revPBE run on Pb5SSe2Te2 [Imm2] finished: computed smallest direct gap = 0.645 eV